When a sheet of Sb2Se2Te in R-3m (1 layer) is calculated with r2SCAN+D3(BJ), the ionization energy is 5.6 eV.